fluorine-terminated m-HfO<sub>2</sub>(001) with a bridging F density of 7.6 nm⁻², surface Hf atom (bonded to 4 O and 2 F, and to S of the adsorbate; 1.0 Å below the adsorbate-free surface's top heavy atom) beside intact adsorbed H2S, surface concentration Γ = 0.95 nm⁻² by r2SCAN ΔSCF on r2SCAN+rVV10 geometries (remark: its lab check passed, but had no case like this; one of several forms of this termination; the surface is metastable, as it has a lower form; less sure for a transition metal in a compound) → binding energy offset of the hafnium 4f7/2 photoemission peak from the substrate's own peak 0.05 eV, Hf 4f7/2 initial-state shift vs. the substrate line -0.17 eV, Hf 4f7/2 XPS shift due to final-state effects, measured from the substrate's own peak 0.22 eV